Calculated properties

When (2,4-dimethylpentadienyl)(ethylcyclopentadienyl)ruthenium adsorbed on a full inhibitor layer of butanethiol (bound by BuSH → C4H9S* + ½ H2; 5.7 per nm²), less one molecule per cell, on bare Ru(0001) (1.57 nm² cell, gas at 10 Pa) is calculated with transition-state theory on r2SCAN+rVV10 (remark: not checked against measurements; with estimated vibrations), the log10 of the equilibrium fractional coverage by the intact molecule at 250 °C, ignoring reactions is -9.8.
When acetone adsorbed on amorphous SiO2 with 4.1 OH per nm² (1.45 nm² cell, gas at 10 Pa) is calculated with transition-state theory on ωB97M-V//r2SCAN+rVV10 (remark: not checked against measurements; one patch of a glass that a learned potential made; the slab has a lower form), the log10 of the equilibrium fractional coverage by the intact molecule at 250 °C, ignoring reactions is -3.0.
We ran transition-state theory on ωB97M-V//r2SCAN+rVV10 on MoO2Cl2 adsorbed on a full inhibitor layer of butyltrihydroxysilane (bound by Si(nBu)(OH)3 + NH2* → SiC4H11O3* + NH3; 3.4 per nm²), less one molecule per cell, on NH$_2$/NH-terminated amorphous Si$_3$N$_4$ (4.3 NH$_2$/nm², 4.3 NH/nm²) (10 Pa gas pressure, 1.16 nm² cell) (remark: not checked against measurements; one patch of a glass that a learned potential made; the reference layer relaxed to a lower form; the slab has a lower form; with estimated vibrations) and found that its log10 of the equilibrium fractional coverage by the intact molecule at 400 °C, ignoring reactions is -3.8.
We ran transition-state theory on optB88-vdW//r2SCAN+rVV10 on MoCl5 adsorbed on a full inhibitor layer of trichloro(propyl)silane (bound by Si(nPr)Cl3 + H* → SiC3H7Cl2* + HCl; 2.7 per nm²), less one molecule per cell, on amorphous Al$_2$O$_3$ surface bearing 7.2 OH groups per nm² (10 Pa gas pressure, 1.11 nm² cell) (remark: not checked against measurements; one patch of a glass that a learned potential made; the slab has a lower form; with estimated vibrations) and found that its log10 of the equilibrium fractional coverage by the intact molecule at 400 °C, ignoring reactions is -3.6.